When the reaction Si-O + HCl → Si-Cl + H-O of one molecule with one Si-O bond in Si$_{27}$C$_{18}$O$_{45}$H$_{54}$ model of porous organosilicate glass (SiCOH) with two methyls for every three silicon atoms (single site chosen for low product energy, bond length: 1.63 Å, attacked Si coordination: 3 O + 1 C, leaving O coordination: 2 Si, bond angle at that O: 151°) is calculated with transition-state theory on r2SCAN+rVV10 (remark: not checked against measurements; the glass is a bond-switching model; rough, as the saddle's unstable mode wasn't resolved; no tunnelling or back reaction), the log₁₀ A (pre-exponential factor A in s⁻¹, with zero-point correction, 25 °C) is 10.6, the intrinsic rate constant at 400 °C with the molecule in place at the bond (log10 of the value in s⁻¹) is 1.7, the common logarithm of the rate per bond in s⁻¹ at sorption equilibrium with 1 bar of gas at 400 °C is -2.6, the log₁₀ A (pre-exponential factor A in s⁻¹, with zero-point correction, 400 °C) is 11.1, the intrinsic rate constant at 900 °C with the molecule in place at the bond (log10 of the value in s⁻¹) is 5.9 and the common logarithm of the rate per bond in s⁻¹ at sorption equilibrium with 1 bar of gas at 900 °C is 0.8.
We ran transition-state theory on r2SCAN+rVV10 on the reaction Si-N + NH3 → Si-NH2 + H-N of one molecule with one Si-N bond in hydrogenated amorphous SiCN with 39 atomic percent hydrogen (simulated as Si$_{36}$N$_{22}$C$_{28}$H$_{54}$) (single site selected for low TS energy: bond length 1.77 Å, attacked Si bound to 2 N and 2 C, leaving N bound to 1 H and 2 Si at 116° and 118° to the breaking bond) (remark: not checked against measurements; the glass is a bond-switching model; no tunnelling or back reaction) and found that its log₁₀ A (pre-exponential factor A in s⁻¹, with zero-point correction, 900 °C) is 10.0.
When the reaction Si-O + HF → Si-F + H-O of one molecule with one Si-O bond in fluorosilicate glass (SiOF) with 7% F (modelled as Si36F8O68) (at one 1.63 Å bond picked as typical, with the attacked Si bonded to 4 O, and the leaving O to 2 Si at an angle of 130° to the bond) is calculated with transition-state theory on r2SCAN+rVV10 (remark: not checked against measurements; the glass is a bond-switching model; no tunnelling or back reaction), the log₁₀ A (pre-exponential factor A in s⁻¹, with zero-point correction, 25 °C) is 13.9, the intrinsic rate constant at 400 °C with the molecule in place at the bond (log10 of the value in s⁻¹) is 6.2, the common logarithm of the rate per bond in s⁻¹ at sorption equilibrium with 1 bar of gas at 400 °C is -1.9, the log₁₀ A (pre-exponential factor A in s⁻¹, with zero-point correction, 400 °C) is 13.2, the intrinsic rate constant at 900 °C with the molecule in place at the bond (log10 of the value in s⁻¹) is 9.0 and the common logarithm of the rate per bond in s⁻¹ at sorption equilibrium with 1 bar of gas at 900 °C is 1.2.